{"formula": "Ta3VO10", "sg": "Pm", "case": "on the lattice of Ta3NbO10", "xc": "LDA+U", "electron effective mass [mₑ]": 1.82}
{"formula": "ordered AlSb0.5As0.5", "sg": "P-4m2", "xc": "DFT-PBE", "electron effective mass [mₑ]": 0.11}
{"formula": "Pb4SSe2Te", "sg": "C2/m", "case": "-1% uniaxial strain parallel to [010]", "xc": "DFT-PBEsol", "remark": "doubtful: the gap is so narrow that the bands may be inverted", "electron effective mass [mₑ]": 0.11}
{"formula": "HfO2", "sg": "Pca21", "xc": "SCAN", "electron effective mass [mₑ]": 1.97}